First-principles data

LAK on r2SCAN geometries predicts that a Zn atom (with a share of the trapped electrons; neighbours O at 1.94, 2.11 and 2.26 Å; nearest metal Zn at 2.37 Å; 3.62 Å from the defect) at interstitial H (charge -1; as a hydroxyl; nearest metals Ga at 2.3 Å, Zn at 2.4 Å, Ga at 2.6 Å, Ga at 2.7 Å and Zn at 2.8 Å) in amorphous Ga-Zn oxide (Ga:Zn = 1:2) (remark: such values missed their lab check; a learned potential made the glass; it may ionize in a larger cell; metals trap two of the electrons, and in HSE06 such forms are almost never as stable as charge +1) has a ⁶⁷Zn quadrupole coupling C_Q (eQV_zz/h) of -21.2 MHz and an EFG tensor asymmetry of 0.66.

LAK on r2SCAN geometries predicts that a Zn atom (bonded to 4 O; 3.85 Å from the defect) at an O vacancy holding two H (charge 0; as two H on metals; the missing O was bonded to 2 In and 2 Zn; nearest metals Zn at 1.9 Å, In at 2.4 Å, Zn at 2.6 Å, In at 2.8 Å and Zn at 3.0 Å) in amorphous In-Zn oxide (In:Zn = 1:2) (remark: such values missed their lab check; a learned potential made the glass) has a ⁶⁷Zn quadrupole coupling C_Q (eQV_zz/h) of 28.2 MHz.

HSE06 on r2SCAN geometries predicts that a Zn atom (bonded to 4 O at 1.96 to 2.03 Å) in amorphous In-Zn oxide (In:Zn = 1:5) (defect-free, quenched sample 4) (remark: such values missed their lab check; a learned potential made the glass) has a ⁶⁷Zn quadrupole coupling C_Q (eQV_zz/h) of -21.2 MHz.

HSE06 on r2SCAN geometries predicts that a Zn atom (bonded to 4 O at 1.86 to 2.09 Å) in amorphous In-Ga-Zn oxide (In:Ga:Zn = 2:1:3) (defect-free, quenched sample 3) (remark: such values missed their lab check; a learned potential made the glass) has a ⁶⁷Zn quadrupole coupling C_Q (eQV_zz/h) of -29.0 MHz.

HSE06 on r2SCAN geometries gives a Zn atom (bonded to 4 O; 2.55 Å from the defect) at an O vacancy (charge +2; the missing O was bonded to 4 Zn; nearest metals Zn at 2.1 Å, Zn at 2.4 Å, Zn at 2.6 Å, Zn at 3.0 Å and Ga at 3.2 Å) in amorphous Ga-Zn-O with Ga:Zn = 1:5 (remark: such values missed their lab check; a learned potential made the glass; includes a lasting rearrangement of the glass; the sign means little, as η is near 1) a ⁶⁷Zn quadrupole coupling C_Q (eQV_zz/h) of 38.4 MHz.

r2SCAN meta-GGA predicts that a Zn atom (bonded to 4 O; 2.41 Å from the defect) at interstitial H (charge +1; as a hydroxyl; nearest metals Zn at 2.2 Å, Zn at 2.4 Å, Ga at 2.4 Å, In at 2.7 Å and Zn at 2.8 Å) in amorphous phase of In-Ga-Zn-O with 1:3:6 cation stoichiometry (remark: such values missed their lab check; a learned potential made the glass) has a ⁶⁷Zn quadrupole coupling C_Q (eQV_zz/h) of -15.7 MHz and an EFG tensor asymmetry of 0.69.

r2SCAN meta-GGA gives a Zn atom (neighbours O at 1.99, 2.00 and 2.02 Å; H at 1.55 Å; nearest metal Zn at 2.93 Å; 1.55 Å from the defect) at interstitial H (charge -1; as H on metal; nearest metals Zn at 1.5 Å, Zn at 1.8 Å, Zn at 2.1 Å, Zn at 2.7 Å and Zn at 3.1 Å) in amorphous In-Zn-O with In:Zn = 1:3 (remark: such values missed their lab check; a learned potential made the glass; usually not the lowest form at this charge) a ⁶⁷Zn quadrupole coupling C_Q (eQV_zz/h) of -15.5 MHz and an EFG tensor asymmetry of 0.64.